Q: What does Quantum ESPRESSO (ultrasoft) give for the Ir/Co3/Cu1/Ag1 stack under −1.5% strain?
A: The electron work function is 4.65 eV and the W_sep of the cap is 3.85 J/m2.

Task: estimate the r²SCAN result for α-Pb3V2O8 in C2.
Answer: calculated VBM–CBM gap 3.17 eV

Task: estimate the PBEsol result for C15 YPt2.
Answer: net magnetic moment μ 0.00 Bohr magnetons per atom

Task: estimate the r2SCAN+rVV10 result for cubic Li2S.
Answer: density ρ 1.67 g cm⁻³ and cohesive energy (E_coh) 3.62 eV atom⁻¹
In the lab, Li2S (Fm-3m) shows a density of 1.63 g/cm³ (fluorite, X-ray) and a cohesive energy of 3.59 eV per atom (heats of formation).

Q: What does r2SCAN+rVV10 give for LaCoGe in P4/nmm?
A: The site magnetic moment (max.) is 1.30 μB, the saturation magnetization is 0.00 T, the modulus of the electron spin polarization P(EF) is 0.0 % and the magnetic energy difference ΔE = E_other − EFM (lowest-energy other order) is -33 meV per magnetic atom.

Q: What does VASP (PBE) give for InP on −1.2%-strained GaIn3As3Sb (cation first) (remark: positive if it keeps its carrier in the second material)?
A: The valence band discontinuity is 0.472 eV and the CBM offset is 0.467 eV.

Q: What does r²SCAN give for melilite-type Ba2MgSi2O7?
A: The enthalpy of formation is -3.22 eV atom⁻¹.

Q: What does HSE06, with the vacuum from r2SCAN+rVV10 give for the (0001) surface of SrCd2Br6 in P-31m (against: CdTe)?
A: The HSE06 ionization potential is 8.07 eV and the electron affinity (EA) from the HSE06 hybrid functional is 3.86 eV.

Task: estimate the r2SCAN+rVV10, against HSE06's band edges result for interstitial H in Ta2NbCl7 in I4/mmm.
Answer: donor depth below Ec 1.20 eV

Task: estimate the r2SCAN+rVV10 result for BaGa2SiTe6 in C2/c.
Answer: density ρ 5.09 g cm⁻³, energy above the convex hull of competing phases 45 meV per atom and cohesive energy (E_coh) 3.44 eV atom⁻¹

Task: estimate the HSE06 result for KAs4O6Br in P6/mmm.
Answer: calculated VBM–CBM gap 4.27 eV

Q: What does r2SCAN+rVV10 give for a (10-1)-oriented surface of Bi(IO3)2Br in C2 (against: InP)?
A: The semilocal ionization energy is 7.19 eV and the depth of the conduction band minimum below the vacuum level in semilocal DFT is 4.22 eV.

Task: estimate the r²SCAN result for Pt2NiGa in P4/mmm (NSP calculation).
Answer: average volume per atom 13.7 Å³/atom

Task: estimate the VASP (PBEsol with hybrid band edges) result for silicon containing 10^17.1 boron atoms per cm³ and grown at 475 °C (remark: in holes, at the solubility limit).
Answer: log10 of the maximum achievable doping in cm⁻³ 17.70

Q: What does r²SCAN give for CsYSe2 in P63/mmc?
A: The calculated VBM–CBM gap is 2.31 eV.

Task: estimate the r²SCAN result for Ag2CdBr4 in Imma.
Answer: average volume per atom 28.7 Å³/atom

Task: estimate the r²SCAN result for K2Zn2Be2Si3O11 in Imma.
Answer: net magnetic moment μ 0.00 Bohr magnetons per atom

Q: What does PET-MAD, by classical dynamics give for Na3YBr6 in Fddd (element: Na, temperature: 600, vacancies: 2)?
A: The log₁₀ D*(Na) (value or upper bound, 600 K, 2% Na vacancies, uMLIP MD) is -5.31 cm²/s, the base-10 logarithm of the sodium ion conductivity (or its upper limit) at 600 K with 2% vacancies on the sodium sublattice from molecular dynamics using a universal machine-learning potential is -0.57 S/cm and the activation energy of sodium self-diffusion with 2% vacancies on the sodium sublattice from molecular dynamics with a universal machine-learning interatomic potential is 0.36 eV.

Q: What does r²SCAN give for Pt3PbB in P4mm?
A: The net magnetic moment μ is 0.00 Bohr magnetons per atom.

Task: estimate the r²SCAN result for LiCaH3 in Pm-3m.
Answer: density ρ 1.77 g cm⁻³, energy above the convex hull of competing phases 30 meV per atom and cohesive energy (E_coh) 2.69 eV atom⁻¹

Task: estimate the the study of doping limits (r2SCAN, against HSE06's band edges) result for pyrochlore La2Ce2O7.
Answer: n-type pinning energy below the CBM 1.30 eV and p-type doping limit above the VBM 1.19 eV

Q: What does r2SCAN+rVV10 give for B4O5S in P-1?
A: The calculated direct gap Eg^dir is 5.29 eV.

Q: What does r²SCAN give for NaYSi2N4 in I-4?
A: The enthalpy of formation is -1.34 eV atom⁻¹.

Task: estimate the r2SCAN+rVV10 result for HfRh3B in Pm-3m.
Answer: enthalpy of formation -0.81 eV atom⁻¹

Q: What does PBEsol give for Ga4PSb3 on +2.5%-strained GaInAs2 (cation first)?
A: The absolute barrier strain is 1.29 %.

Task: estimate the r²SCAN result for hydrogen in an interstitial position (H_i) in Hf2WB6 in R-3m.
Answer: E_bind (single H interstitial) -2.19 eV, relaxation volume Ω_rel of an interstitial hydrogen atom 4.8 Å3 and total magnetic moment of the cell with one extra H atom relative to the pristine cell 0.00 μB

Q: What does VASP (PBEsol with hybrid band edges) give for silicon containing 10^17 gallium atoms per cm³ and grown at 1200 °C?
A: The log₁₀ of the free-hole density nh in cm⁻³ is 16.97, the acceptor level measured from the valence-band edge is 0.0431 eV and the supersaturation (μ − μ_sat) is -1.14 eV.

Q: What does PBE give for BaPd in Pm-3m?
A: The net magnetic moment μ is 0.00 Bohr magnetons per atom.

Q: What does r2SCAN+rVV10 give for TlZnCl3 in Pnma?
A: The enthalpy of formation is -1.34 eV atom⁻¹.

Q: What does G0W0 from r2SCAN, with the vacuum from r2SCAN give for the (0001) surface of Ca2PbBi2O9 in R-3?
A: The G0W0 ionization potential is 8.63 eV and the E_vac − E_CBM (G_0W_0) is 5.82 eV.

Q: What does VASP (PBEsol with hybrid band edges) give for GaSe doped to 10^19 cm⁻³ with zinc, grown at 900 °C in 10^0 bar of hydrogen with the anion chemical potential a fraction 1 of the way from the anion-poor to the anion-rich limit, and subsequently annealed at 600 °C (remark: in holes, at the solubility limit)?
A: The log10 of the maximum achievable doping in cm⁻³ is 15.70.

Task: estimate the r²SCAN result for ZrSn2O6 in Pbcn.
Answer: Eb (hydrogenic donor) 27.27 meV, effective donor Bohr radius aD 16.4 Å and static dielectric constant for point-charge screening 15.9